Computed values

Task: estimate the PBEsol result for a N atom occupying an O lattice site (NO) (site 4 of 8) in ZnCdGeO4 (Cm) (4.17% N).
Answer: net spin magnetic moment per cell 1 Bohr magnetons and highest spin magnetic moment among all atomic sites 0.424 Bohr magnetons

Q: What does MS0 give for an As atom occupying a Se lattice site (AsSe) (4-fold site) in LaSe2 (C2/m) (1 in 20)?
A: The net spin magnetic moment per cell is 1 Bohr magnetons and the highest spin magnetic moment among all atomic sites is 0.319 Bohr magnetons.

Q: What does r²SCAN give for Ru4MoTi5 (P4/mmm)?
A: The DOS within ~0.2 eV of EF is 0.482 states/eV per atom.

Task: estimate the PBEsol+DMFT result for SnGa5Fe10 (Immm).
Answer: calculated band gap 0.00 eV

Q: What does vdW-DF3-opt1 give for a Bi atom occupying a Pt lattice site (BiPt) (site 3 of 3) in tetragonal AlPt3 (P4/mbm) (1 in 24)?
A: The DOS within ~0.4 eV of EF is 0.436 states/eV per atom.

Q: What does r²SCAN give for the IrTa4(100) surface (I4/m) (3.6 Å film)?
A: The E_vac − EF is 3.89 eV.

Q: What does r²SCAN give for In substituting for Sn (6-fold site) in CaSn2 (R-3m) (1 in 16)?
A: The unit cell dimension a is 4.500 angstrom, the lattice constant c is 31.56 angstrom, the average nearest-neighbor distance at the 6-coordinate dopant site is 3.020 angstrom and the lattice volume change on a per-atom basis is -0.274 %.

Task: estimate the HSE06 result for the Au2Pd8Te(110) surface (C2/m) (3.9 Å film).
Answer: E_vac − EF 4.91 eV

Q: What does r²SCAN give for Sn2SiGe3 (Pmm2)?
A: The unit cell dimension a is 4.164 angstrom, the lattice parameter b is 12.67 angstrom and the lattice constant c is 5.938 angstrom.

Task: estimate the HSE06 result for a Li atom occupying a Ca lattice site (LiCa) in PbFeCa2O6 (P21/c) (1 in 8) (remark: not the ground state).
Answer: unit cell dimension a 5.425 angstrom, lattice parameter b 5.649 angstrom, lattice constant c 9.464 angstrom and lattice volume change on a per-atom basis -2.429 %

Q: What does PBEsol give for a (010) film of Ir2Pt (about 12 Å thick)?
A: The E_vac − EF is 5.74 eV.

Q: What does AM05 give for SnPt6Ba2Ge (C2/m)?
A: The DOS within ~0.4 eV of EF is 0.342 states/eV per atom.

Task: estimate the HSE06 result for the Al2MgBa2As4(010) surface (C2/m) (6.1 Å film) (remark: doubtful: it includes the strain energy of another functional's geometry).
Answer: specific surface energy 0.89 J/m2

Q: What does HSE06 give for an Ir atom occupying a Ga lattice site (IrGa) in cubic GaSb (1 in 16) (remark: doubtful)?
A: The substitution energy is 2.06 eV.

Task: estimate the r2SCAN+rVV10 result for the ZnCu2O3(100) surface (Pmmn) (3.9 Å film).
Answer: calculated band gap 0.27 eV

Task: estimate the r²SCAN result for Cu4AgF8 (C2/m) (remark: doubtful: the average over energy may be far from the value at the Fermi level itself, and can even change the other way).
Answer: DOS within ~0.4 eV of EF 0.368 states/eV per atom and spin polarisation near the Fermi level -100 %